Task: estimate the r2SCAN with semicore states result for a Ga atom (bonded to 5 O at 1.91 to 1.99 Å) in amorphous Ga2O3 (defect-free, quenched sample 2) (remark: such values missed their lab check; a learned potential made the glass).
Answer: ⁷¹Ga quadrupolar coupling constant C_Q 17.6 MHz

Q: What does LAK on r2SCAN geometries give for a Ga atom (bonded to 4 O; 3.03 Å from the defect) at an O vacancy holding one H (charge -1; as H on metal; the missing O was bonded to 2 In and 1 Ga; nearest metals Ga at 1.8 Å, In at 2.2 Å, Zn at 2.7 Å, Ga at 3.0 Å and In at 3.2 Å) in a-InGaZnO4 at a low density of 4.75 g/cm³ (remark: such values missed their lab check; a learned potential made the glass; it may ionize in a larger cell; metals trap two of the electrons, and in HSE06 such forms are almost never as stable as charge +1)?
A: The ⁷¹Ga quadrupolar coupling constant C_Q is 15.3 MHz.

Q: What does LAK on r2SCAN geometries give for a Ga atom (bonded to 4 O; 2.50 Å from the defect) at interstitial H (charge +1; as a hydroxyl; nearest metals Ga at 2.3 Å, Zn at 2.4 Å, Ga at 2.5 Å, Zn at 2.7 Å and Ga at 2.9 Å) in amorphous mixed oxide of indium, gallium and zinc in the atomic proportions 1:2:1 (remark: such values missed their lab check; a learned potential made the glass; the sign means little, as η is near 1)?
A: The ⁷¹Ga quadrupolar coupling constant C_Q is 7.3 MHz.

Q: What does HSE06 on r2SCAN geometries give for a Ga atom (bonded to 4 O; 2.40 Å from the defect) at interstitial H (charge -1; as a hydroxyl; nearest metals Ga at 2.4 Å, Ga at 2.6 Å, Ga at 2.6 Å, Ga at 2.8 Å and Zn at 2.8 Å) in amorphous Ga-Zn oxide (Ga:Zn = 5:1) (remark: such values missed their lab check; a learned potential made the glass; it may ionize in a larger cell; metals trap two of the electrons, and in HSE06 such forms are almost never as stable as charge +1; includes a lasting rearrangement of the glass)?
A: The ⁷¹Ga quadrupolar coupling constant C_Q is 8.1 MHz.

Q: What does LAK on r2SCAN geometries give for a Ga atom (bonded to 4 O at 1.81 to 1.87 Å) (the higher in coupling of 2 such) in amorphous mixed oxide of indium, gallium and zinc in the atomic proportions 1:1:4 (melt-quench model no. 3, without defects) (remark: such values missed their lab check; a learned potential made the glass)?
A: The ⁷¹Ga quadrupolar coupling constant C_Q is -9.9 MHz.

Q: What does HSE06 on r2SCAN geometries give for a Ga atom (bonded to 4 O; 3.00 Å from the defect) at interstitial H (charge -1; as a hydroxyl; nearest metals In at 2.6 Å, In at 2.8 Å, Ga at 2.9 Å, Ga at 3.0 Å and Ga at 3.4 Å) in amorphous In-Ga-O with In:Ga = 1:2 (remark: such values missed their lab check; a learned potential made the glass; metals trap two of the electrons, and in HSE06 such forms are almost never as stable as charge +1)?
A: The ⁷¹Ga quadrupolar coupling constant C_Q is 21.5 MHz.

Q: What does LAK on r2SCAN geometries give for a Ga atom (bonded to 5 O; 3.95 Å from the defect) at an O vacancy holding one H (charge -1; as H on metal; the missing O was bonded to 2 In and 1 Zn; nearest metals In at 2.0 Å, Zn at 2.3 Å, In at 2.5 Å, Ga at 2.8 Å and Ga at 3.4 Å) in amorphous mixed oxide of indium, gallium and zinc in the atomic proportions 3:2:1 (remark: such values missed their lab check; a learned potential made the glass; it may ionize in a larger cell; metals trap two of the electrons, and in HSE06 such forms are almost never as stable as charge +1)?
A: The ⁷¹Ga quadrupolar coupling constant C_Q is 14.8 MHz.

Task: estimate the r²SCAN result for a Ga atom (bonded to 4 O; 3.76 Å from the defect) at interstitial H (charge -1; as H on metal; nearest metals Zn at 1.5 Å, Ga at 2.1 Å, In at 2.6 Å, In at 3.2 Å and Ga at 3.5 Å) in amorphous In-Ga-Zn oxide (In:Ga:Zn = 2:1:1) (remark: such values missed their lab check; a learned potential made the glass; usually not the lowest form at this charge).
Answer: ⁷¹Ga quadrupolar coupling constant C_Q 18.7 MHz and electric field gradient asymmetry parameter 0.35

Q: What does LAK on r2SCAN geometries give for a Ga atom (bonded to 4 O; 3.41 Å from the defect) at an O vacancy (charge 0; the missing O was bonded to 1 In and 2 Ga; nearest metals Ga at 1.5 Å, Ga at 1.6 Å, In at 2.3 Å, Zn at 3.1 Å and Ga at 3.4 Å) in amorphous mixed oxide of indium, gallium and zinc in the atomic proportions 1:1:2 (remark: such values missed their lab check; a learned potential made the glass)?
A: The ⁷¹Ga quadrupolar coupling constant C_Q is -4.1 MHz.

Q: What does r²SCAN give for a Ga atom (bonded to 4 O; 3.53 Å from the defect) at interstitial H (charge -1; as H on metal; nearest metals Ga at 1.5 Å, Zn at 2.2 Å, Zn at 2.3 Å, Zn at 2.9 Å and Zn at 3.4 Å) in amorphous Ga-Zn-O with Ga:Zn = 1:2 (remark: such values missed their lab check; a learned potential made the glass; usually not the lowest form at this charge)?
A: The ⁷¹Ga quadrupolar coupling constant C_Q is -13.2 MHz and the electric field gradient asymmetry parameter is 0.54.

Task: estimate the HSE06 on r2SCAN geometries result for a Ga atom (bonded to 4 O at 1.80 to 1.90 Å) in amorphous Ga-Zn-O with Ga:Zn = 2:1 (melt-quench model no. 1, without defects) (remark: such values missed their lab check; a learned potential made the glass).
Answer: ⁷¹Ga quadrupolar coupling constant C_Q -24.1 MHz

Q: What does r²SCAN give for a Ga atom (bonded to 4 O; 3.32 Å from the defect) at an O vacancy holding one H (charge +1; as H on metal; the missing O was bonded to 2 Ga and 1 Zn; nearest metals Ga at 1.7 Å, Zn at 1.9 Å, Ga at 2.1 Å, Ga at 2.9 Å and In at 3.5 Å) in amorphous mixed oxide of indium, gallium and zinc in the atomic proportions 1:3:2 (remark: such values missed their lab check; a learned potential made the glass)?
A: The ⁷¹Ga quadrupolar coupling constant C_Q is 16.9 MHz and the electric field gradient asymmetry parameter is 0.52.

Task: estimate the HSE06 on r2SCAN geometries result for a Ga atom (bonded to 4 O; 3.99 Å from the defect) at interstitial H (charge -1; as a hydroxyl; nearest metals Ga at 2.6 Å, Ga at 2.6 Å, In at 2.8 Å, Ga at 3.1 Å and Ga at 3.1 Å) in amorphous In-Ga-O with In:Ga = 1:5 (remark: such values missed their lab check; a learned potential made the glass; metals trap two of the electrons, and in HSE06 such forms are almost never as stable as charge +1).
Answer: ⁷¹Ga quadrupolar coupling constant C_Q 16.9 MHz

Q: What does LAK on r2SCAN geometries give for a Ga atom (bonded to 4 O; to 5 O without the defect; 3.85 Å from the defect) at an O vacancy (charge 0; the missing O was bonded to 1 In and 3 Zn; nearest metals In at 1.5 Å, Zn at 1.5 Å, Zn at 2.4 Å, Zn at 2.9 Å and In at 3.5 Å) in amorphous mixed oxide of indium, gallium and zinc in the atomic proportions 5:1:6 (remark: such values missed their lab check; a learned potential made the glass; it may ionize in a larger cell)?
A: The ⁷¹Ga quadrupolar coupling constant C_Q is 23.5 MHz.

Q: What does HSE06 on r2SCAN geometries give for a Ga atom (bonded to 6 O; 3.76 Å from the defect) at interstitial H (charge -1; as H on metal; nearest metals Zn at 1.9 Å, In at 1.9 Å, In at 2.1 Å, In at 3.2 Å and In at 3.3 Å) in amorphous mixed oxide of indium, gallium and zinc in the atomic proportions 2:2:1 (remark: such values missed their lab check; a learned potential made the glass; usually not the lowest form at this charge)?
A: The ⁷¹Ga quadrupolar coupling constant C_Q is 9.3 MHz.

Q: What does r²SCAN give for a Ga atom (bonded to 4 O; 3.36 Å from the defect) at interstitial H (charge -1; as H on metal; nearest metals Ga at 1.6 Å, Ga at 2.2 Å, Ga at 3.0 Å, Zn at 3.1 Å and Zn at 3.3 Å) in amorphous Ga-Zn-O with Ga:Zn = 1:1 (remark: such values missed their lab check; a learned potential made the glass; usually not the lowest form at this charge)?
A: The ⁷¹Ga quadrupolar coupling constant C_Q is 13.0 MHz and the electric field gradient asymmetry parameter is 0.48.